DFT-PBEsol predicts that In₄P₃As [R3m, rhombohedral] (+1% biaxial strain in the (0001) plane) has a length of lattice vector a of 4.236 Å, a c lattice constant of 40.85 Å, a ρ of 4.921 g cm⁻³, a nearest-neighbor distance averaged over all atoms of 2.561 Å, a distance from arsenic to the closest atom in its first coordination shell of 2.612 Å and a longest center-to-vertex distance in the As coordination polyhedron of 2.632 Å.

DFT-PBEsol gives MoSiC₂ [R3m, rhombohedral] a density of states within about 0.2 eV of the Fermi energy of 0.400 states/eV per atom and a Fermi velocity averaged over the Fermi surface of 3.074 10⁵ m/s.